K2Ta2SeS3 in P3m1 | DFT (r2SCAN) | density 6.215 g/cm³ | mean distance to the nearest neighbour 2.668 Å | lattice constant a 3.470 Å | lattice constant c 15.76 Å | mean distance from the K site to its 6 nearest neighbours 3.113 Å